Calculated properties

Q: What does r²SCAN give for CeAlSi2 (P-3m1)?
A: The net magnetic moment μ is 0.2 μ_B/atom.

Q: What does HSE06+D3 give for BiO2 (bismuth tetroxide) (No. 15)?
A: The net magnetic moment μ is 0.0 μ_B/atom.

Task: estimate the r2SCAN+rVV10 result for Cs2Tl4Se3 (No. 12).
Answer: net magnetic moment μ 0.0 μ_B/atom

Q: What does r²SCAN give for CsPt3Tl (No. 63)?
A: The net magnetic moment μ is 0.0 μ_B/atom.